First-principles data

Hf4SbAs2P (P-6m2), 121Sb Mössbauer spectrum
functional: r²SCAN
isomer shift against InSb (Sb): 1.71 mm/s
quadrupole coupling (Sb): 0.35 mm/s
field gradient Vzz (Sb): -0.79 ×10²¹ V/m²
field gradient's asymmetry (Sb): 0.00

Sr2Zn2Sb2O (P63/mmc, no. 194), 121Sb Mössbauer effect
functional: r²SCAN
isomer shift against InSb (Sb): 1.55 mm/s
quadrupole coupling (Sb): 6.01 mm/s
field gradient Vzz (Sb): -13.7 ×10²¹ V/m²
field gradient's asymmetry (Sb): 0.00

Ti4GaSb (P4/mcc, no. 124), 121Sb Mössbauer effect
functional: r²SCAN
isomer shift against InSb (Sb): 1.58 mm/s
quadrupole coupling (Sb): -11.36 mm/s
field gradient Vzz (Sb): 25.9 ×10²¹ V/m²
field gradient's asymmetry (Sb): 0.00

BaPdSb (P63/mmc, no. 194), 121Sb Mössbauer effect
functional: r²SCAN+rVV10
isomer shift against InSb (Sb): 1.30 mm/s
quadrupole coupling (Sb): 8.16 mm/s
field gradient Vzz (Sb): -18.6 ×10²¹ V/m²
field gradient's asymmetry (Sb): 0.00

Au3SnSb2 (I4/mmm), 121Sb Mössbauer spectrum
functional: r²SCAN
isomer shift against InSb (Sb): -1.59 mm/s
quadrupole coupling (Sb): 3.64 mm/s
field gradient Vzz (Sb): -8.30 ×10²¹ V/m²
field gradient's asymmetry (Sb): 0.00

Sr2CmSbO6 (P21/c, no. 14), 121Sb Mössbauer effect
functional: r²SCAN
isomer shift against InSb (Sb): 7.98 mm/s
quadrupole coupling (Sb): -0.47 mm/s
field gradient Vzz (Sb): 1.08 ×10²¹ V/m²
field gradient's asymmetry (Sb): 0.93

Nb2VSb (Ama2, no. 40), 121Sb Mössbauer effect
functional: r²SCAN
isomer shift against InSb (Sb): 3.34 mm/s
quadrupole coupling (Sb): 1.32 mm/s
field gradient Vzz (Sb): -3.00 ×10²¹ V/m²
field gradient's asymmetry (Sb): 0.22

ThBiSb (P4/nmm, no. 129), 121Sb Mössbauer effect
functional: r²SCAN+rVV10
isomer shift against InSb (Sb): 0.85 mm/s
quadrupole coupling (Sb): -3.58 mm/s
field gradient Vzz (Sb): 8.16 ×10²¹ V/m²
field gradient's asymmetry (Sb): 0.00

Ca5Sb2As2 (Cmce, no. 64), 121Sb Mössbauer effect
functional: r²SCAN+rVV10
isomer shift against InSb (Sb): 0.89 mm/s
quadrupole coupling (Sb): -20.13 mm/s
field gradient Vzz (Sb): 45.9 ×10²¹ V/m²
field gradient's asymmetry (Sb): 0.08

Pd3SbTe (Pmc21), 121Sb Mössbauer spectrum
functional: r²SCAN
isomer shift against InSb (Sb): -0.23 mm/s
quadrupole coupling (Sb): -7.27 mm/s
field gradient Vzz (Sb): 16.6 ×10²¹ V/m²
field gradient's asymmetry (Sb): 0.17

Sc6SbP2S3 (C2/m), 121Sb Mössbauer spectrum
functional: r²SCAN
isomer shift against InSb (Sb): 1.39 mm/s
quadrupole coupling (Sb): -1.21 mm/s
field gradient Vzz (Sb): 2.76 ×10²¹ V/m²
field gradient's asymmetry (Sb): 0.32

Pd5Sb2Te2 (C2/m), 121Sb Mössbauer spectrum
functional: r²SCAN
isomer shift against InSb (Sb): -0.48 mm/s
quadrupole coupling (Sb): -2.65 mm/s
field gradient Vzz (Sb): 6.04 ×10²¹ V/m²
field gradient's asymmetry (Sb): 0.40

InSbTe2 (P21/m, no. 11), 121Sb Mössbauer effect
functional: r²SCAN+rVV10
isomer shift against InSb (Sb): -5.06 mm/s
quadrupole coupling (Sb): -3.64 mm/s
field gradient Vzz (Sb): 8.30 ×10²¹ V/m²
field gradient's asymmetry (Sb): 0.06

V12Ga3Sb (Pmmm, no. 47), 121Sb Mössbauer effect
functional: r²SCAN
isomer shift against InSb (Sb): 3.31 mm/s
quadrupole coupling (Sb): -1.20 mm/s
field gradient Vzz (Sb): 2.74 ×10²¹ V/m²
field gradient's asymmetry (Sb): 0.23

Li2TlSb (Fm-3m, no. 225), 121Sb Mössbauer effect
functional: r²SCAN
isomer shift against InSb (Sb): 0.07 mm/s
quadrupole coupling (Sb): 0.00 mm/s

La3SnSb (Cmmm), 121Sb Mössbauer spectrum
functional: r²SCAN+rVV10
isomer shift against InSb (Sb): 1.18 mm/s
quadrupole coupling (Sb): 2.66 mm/s
field gradient Vzz (Sb): -6.07 ×10²¹ V/m²
field gradient's asymmetry (Sb): 0.12

HfZrSbP (P63mc), 121Sb Mössbauer spectrum
functional: r²SCAN
isomer shift against InSb (Sb): 1.44 mm/s
quadrupole coupling (Sb): 1.82 mm/s
field gradient Vzz (Sb): -4.14 ×10²¹ V/m²
field gradient's asymmetry (Sb): 0.00

CaRh4Sb2 (P42/mnm, no. 136), 121Sb Mössbauer effect
functional: r²SCAN
isomer shift against InSb (Sb): 2.31 mm/s
quadrupole coupling (Sb): -3.61 mm/s
field gradient Vzz (Sb): 8.24 ×10²¹ V/m²
field gradient's asymmetry (Sb): 0.23

Zr8C3Sb2N3 (P-3m1, no. 164), 121Sb Mössbauer effect
functional: r²SCAN
isomer shift against InSb (Sb): 0.28 mm/s
quadrupole coupling (Sb): 8.36 mm/s
field gradient Vzz (Sb): -19.1 ×10²¹ V/m²
field gradient's asymmetry (Sb): 0.00

Cd2Sn2SbP3 (C2, no. 5), 121Sb Mössbauer effect
functional: r²SCAN+rVV10
isomer shift against InSb (Sb): 0.06 mm/s
quadrupole coupling (Sb): 11.67 mm/s
field gradient Vzz (Sb): -26.6 ×10²¹ V/m²
field gradient's asymmetry (Sb): 0.65

LaRh6Si3Sb (P-6m2), 121Sb Mössbauer spectrum
functional: r²SCAN
isomer shift against InSb (Sb): 2.85 mm/s
quadrupole coupling (Sb): -1.27 mm/s
field gradient Vzz (Sb): 2.90 ×10²¹ V/m²
field gradient's asymmetry (Sb): 0.00

BaSbTeO6 (P312), 121Sb Mössbauer spectrum
functional: r²SCAN
isomer shift against InSb (Sb): 7.29 mm/s
quadrupole coupling (Sb): -1.34 mm/s
field gradient Vzz (Sb): 3.06 ×10²¹ V/m²
field gradient's asymmetry (Sb): 0.00

RhSbSe (P213), 121Sb Mössbauer spectrum
functional: r²SCAN
isomer shift against InSb (Sb): -0.47 mm/s
quadrupole coupling (Sb): -16.35 mm/s
field gradient Vzz (Sb): 37.3 ×10²¹ V/m²
field gradient's asymmetry (Sb): 0.00

Ca2InSbAs (P21/m, no. 11), 121Sb Mössbauer effect
functional: r²SCAN+rVV10
isomer shift against InSb (Sb): -0.85 mm/s
quadrupole coupling (Sb): 13.28 mm/s
field gradient Vzz (Sb): -30.3 ×10²¹ V/m²
field gradient's asymmetry (Sb): 0.53